First-principles data

## adlayer of cod on Al/Cu-terminated η2-CuAl(001) (axes b < c < a), 1.48 nm² cell, cod: 1,5-cyclooctadiene
r2SCAN+rVV10//rev-vdW-DF2 results
remark: not checked against measurements; a forced packing, past saturation; may be too high, as it was run without spin
adsorption energy per adsorbate averaged over the adlayer, 3.4 per square nanometre, negative if bound: -0.87 eV
adsorption energy per adsorbate averaged over the adlayer, 4.1 per square nanometre, negative if bound: -0.22 eV

## COD overlayer on Rh(100), 1.16 nm² cell, cod: 1,5-cyclooctadiene
RPBE//rev-vdW-DF2 results
remark: not checked against measurements; a forced packing, past saturation
adsorption energy per adsorbate averaged over the adlayer, 4.3 per square nanometre, negative if bound: 2.01 eV

## an adlayer of chd on Ir(100), 1.19 nm² cell, chd: 1,3-cyclohexadiene
r2SCAN+rVV10//rev-vdW-DF2 results
remark: not checked against measurements; at best metastable in rev-vdW-DF2; a forced packing, past saturation
adsorption energy per adsorbate averaged over the adlayer, 4.2 per square nanometre, negative if bound: -1.60 eV
adsorption energy per adsorbate averaged over the adlayer, 5.0 per square nanometre, negative if bound: -0.85 eV

## adlayer of dmbd on Al/Ru-terminated RuAl(110), 1.77 nm² cell, dmbd: 2,3-dimethylbutadiene
r2SCAN+rVV10//rev-vdW-DF2 results
remark: not checked against measurements; the slab's lower magnetic state isn't used
adsorption energy per adsorbate averaged over the adlayer, 0.6 per square nanometre, negative if bound: -2.45 eV
adsorption energy per adsorbate averaged over the adlayer, 1.1 per square nanometre, negative if bound: -2.47 eV
adsorption energy per adsorbate averaged over the adlayer, 1.7 per square nanometre, negative if bound: -2.48 eV
adsorption energy per adsorbate averaged over the adlayer, 2.3 per square nanometre, negative if bound: -2.39 eV
adsorption energy per adsorbate averaged over the adlayer, 3.9 per square nanometre, negative if bound: -1.16 eV